Crystal  Case  Theory  Remark  Surface-modification-induced change in vacuum level relative to the electrostatic potential at the slab center [eV]
hydroxylated anatase TiO₂(001) (4.7 terminal OH nm⁻²) after exchange of 0.8 OH nm⁻² for Cl  1.28 nm² cell  RPBE//r2SCAN+rVV10  a rebuilt layer, which a real surface needn't reach  0.29
α-cristobalite SiO₂(101) (4.9 single silanols nm⁻²) following replacement of 1.2 OH nm⁻² by F  1.63 nm² cell  HSE06//r2SCAN+rVV10  -  0.16
pristine InP(110) after adsorption of 0.7 HBr/nm²  1.47 nm² cell  r2SCAN+rVV10  this method missed its lab check on level shifts  0.29
β-Si₃N₄(0001) with 6.0 NH₂ and 6.0 NH per nm², after Cl-for-NH₂ exchange at 2.0 per nm²  1.50 nm² cell  HSE06//r2SCAN+rVV10  -  0.85
hydroxylated m-ZrO₂(1̄11) (4.5 bridging OH/nm²) after adsorption of 3.0 HF/nm²  1.33 nm² cell  r2SCAN+rVV10  a rebuilt layer, which a real surface needn't reach  0.56
F-substituted hydroxylated α-Al₂O₃(0001), initially 15.3 bridging OH per nm², with 0.7 per nm² of them replaced by F  1.37 nm² cell  HSE06//r2SCAN+rVV10  -  0.15
monolayer H-terminated Si(110) (one H per top Si atom) after adsorbing 0.8 HF molecules per nm²  1.25 nm² cell  rev-vdW-DF2//r2SCAN+rVV10  a rebuilt layer, which a real surface needn't reach; r2SCAN+rVV10 missed its lab check on level shifts  0.30
2D MoS₂ (one monolayer thick) after uptake of 8.6 H atoms per nm²  1.40 nm² cell  RPBE//r2SCAN+rVV10  a rebuilt layer, which a real surface needn't reach  -0.36